First-principles data

Within RPBE, Bi at the coincidence interface of Mo(110) with TiN(001) (one solute atom per 0.84 nm², matched at 12:10 surface cells, rotated by 26.2°, TiN strained by -1.9% and -4.1%) (remark: not checked against measurements; an idealized interface, with no sites tried inside the TiN) is found to have a segregation energy at the most stable site, relative to a substitutional site in bulk Mo (negative = favorable segregation) of -1.23 eV.